Calculated properties

1. TiO<sub>2</sub>-II (Pbcn), +1% uniaxial strain parallel to [010]: GFN1-xTB (tight binding) hole mass (harmonic mean over directions) 1.076 m_e, energy relative to the unstrained cell 0.429 meV/atom, uniaxial stress, positive in tension 1.585 GPa [observed: unstrained TiO2 (anatase, I41/amd): hole mass 0.8 m_e (298 K)]